DFT results

Task: estimate the GFN1-xTB (tight binding) result for hexagonal ordered Si0.5Ge0.5 (P-6m2, #187).
Answer: relative energy vs. the sphalerite-type polymorph 6.76 meV/atom

Task: estimate the LDA result for monoclinic ordered Zn0.5Cd0.5SnPAs (C2, #5) (+2% uniaxial strain along [001]).
Answer: calculated VBM–CBM gap 0.00 eV

Q: What does DD-r2SCANH give for rhombohedral ordered In0.25Al0.75N (R3m, #160) (+3.6% biaxial strain in the (0001) plane)?
A: The calculated VBM–CBM gap is 3.05 eV.

Task: estimate the r2SCAN result for Ti2N2O (I4/mmm).
Answer: static dielectric constant ε0 28.7

Task: estimate the r2SCAN result for In4AlP4Sb (Imm2) (+0.75% uniaxial strain along [010]).
Answer: calculated minimum vertical band gap 0.721 eV

Task: estimate the PBEsol result for Ti3WRu2 (P4/mmm) (remark: without LO-TO splitting).
Answer: highest optical phonon frequency at Γ 349 cm^-1

Q: What does MACE-MPA-0 (machine-learned potential) give for rhombohedral ordered Mg0.25Cd0.5Zn0.25Te (R3m, #160)?
A: The lowest q = 0 optical phonon frequency ν_opt (minus sign if imaginary) is 23.53 cm^-1.

Q: What does r2SCAN+rVV10 give for tetragonal ZrAu4 (I4/m, #87)?
A: The atomic volume is 17.8 Å^3/atom.